Task: estimate the EAM (force field) result for Ni5CoPd3Pt (space group Pmm2, No. 25).
Answer: lowest optical-branch frequency at the BZ center (negative for an imaginary mode) 42.18 cm^-1

Q: What does PBEsol give for Cr3Au (space group Cmmm, No. 65) (remark: not the ground state; doubtful)?
A: The lowest optical-branch frequency at the BZ center (negative for an imaginary mode) is -52.95 cm^-1.

Task: estimate the PET-OMat-S+D3(BJ) (machine-learned potential) result for LiCuHgSiS4 (space group I-4, No. 82).
Answer: lowest optical-branch frequency at the BZ center (negative for an imaginary mode) 48.75 cm^-1

Q: What does PBEsol give for GaPd6Te (space group P4/mmm, No. 123)?
A: The lowest optical-branch frequency at the BZ center (negative for an imaginary mode) is 63.55 cm^-1.

Task: estimate the r2SCAN+D3(BJ) result for C2H8FN4O4P (space group Cc, No. 9).
Answer: lowest optical-branch frequency at the BZ center (negative for an imaginary mode) 28.00 cm^-1

Q: What does PBEsol give for CsBaP (space group F-43m, No. 216)?
A: The lowest optical-branch frequency at the BZ center (negative for an imaginary mode) is 69.08 cm^-1, the absorption edge at α = 10 μm⁻¹ is 1.409 eV, the reflectance (589 nm) is 32.44 %, the refractive index at a wavelength of 589 nm is 3.253, the extinction coefficient κ (λ = 589 nm) is 1.083 and the refractive index difference ne − no is 0.000.

Q: What does PET-OMat-S (machine-learned potential) give for NbCu8 (space group I4/mmm, No. 139)?
A: The lowest optical-branch frequency at the BZ center (negative for an imaginary mode) is 100.6 cm^-1.

Task: estimate the LDA result for Ga3PNSb (space group P3m1).
Answer: lowest optical-branch frequency at the BZ center (negative for an imaginary mode) 45.58 cm^-1

Q: What does GFN1-xTB (tight binding) give for GaAl2P3 (space group P3m1, No. 156) (+1.6% strain along [0001], no Poisson relaxation)?
A: The lowest optical-branch frequency at the BZ center (negative for an imaginary mode) is 74.82 cm^-1.

Task: estimate the r2SCAN result for hexagonal close-packed Mg.
Answer: lowest optical-branch frequency at the BZ center (negative for an imaginary mode) 133.6 cm^-1

Q: What does PET-MAD-S 1.6 (machine-learned potential) give for Y3InS6 (space group Cmc21)?
A: The lowest optical-branch frequency at the BZ center (negative for an imaginary mode) is 62.41 cm^-1.

Task: estimate the MACE-MPA-0 (machine-learned potential) result for Al3S4 (space group P-43m).
Answer: lowest optical-branch frequency at the BZ center (negative for an imaginary mode) 134.4 cm^-1

Q: What does SevenNet-0 (machine-learned potential) give for AlCoNiCu (space group Pmmm, No. 47) (remark: doubtful: it relaxed to a cell whose proportions differ from the given one's by over 8%)?
A: The lowest optical-branch frequency at the BZ center (negative for an imaginary mode) is 136.8 cm^-1.

Q: What does SevenNet-0 (machine-learned potential) give for CsFeF6 (space group R-3m, No. 166)?
A: The lowest optical-branch frequency at the BZ center (negative for an imaginary mode) is -29.51 cm^-1.

Q: What does PBEsol give for Pb3Nb2ZrO9 (space group P-3m1, No. 164)?
A: The lowest optical-branch frequency at the BZ center (negative for an imaginary mode) is -56.69 cm^-1.

Q: What does PET-OMat-S (machine-learned potential) give for MgSn4S2Te3 (space group I4/mmm, No. 139)?
A: The lowest optical-branch frequency at the BZ center (negative for an imaginary mode) is -85.71 cm^-1.

Q: What does PBEsol give for Rh7Zn (space group Fm-3m, No. 225)?
A: The lowest optical-branch frequency at the BZ center (negative for an imaginary mode) is 116.6 cm^-1.

Q: What does MACE-MPA-0 (machine-learned potential) give for Pb3SnSeTe3 (space group R3m, No. 160)?
A: The lowest optical-branch frequency at the BZ center (negative for an imaginary mode) is 30.15 cm^-1.

Q: What does PET-OMat-S (machine-learned potential) give for RhCuAl4 (space group C2/m, No. 12)?
A: The lowest optical-branch frequency at the BZ center (negative for an imaginary mode) is 104.8 cm^-1.

Q: What does SG4 give for ZrNbMnFe (space group F-43m, No. 216)?
A: The lowest optical-branch frequency at the BZ center (negative for an imaginary mode) is 218.6 cm^-1.

Task: estimate the PBEsol0 result for ordered Sc0.4In0.4Ga0.2N (space group R-3m, No. 166).
Answer: lowest optical-branch frequency at the BZ center (negative for an imaginary mode) 83.22 cm^-1

Q: What does PBEsol give for Sr2CN2H2 (space group P-3m1, No. 164)?
A: The lowest optical-branch frequency at the BZ center (negative for an imaginary mode) is 64.36 cm^-1.

Q: What does SevenNet-0+D3(BJ) (machine-learned potential) give for C8H16N2O8S2 (space group P-1, No. 2) (under 4 GPa) (remark: doubtful: it relaxed to a cell whose proportions differ from the given one's by over 8%)?
A: The lowest optical-branch frequency at the BZ center (negative for an imaginary mode) is 46.85 cm^-1.

Q: What does vdW-DF give for SnZrBr6 (space group C2/m, No. 12)?
A: The lowest optical-branch frequency at the BZ center (negative for an imaginary mode) is 14.11 cm^-1.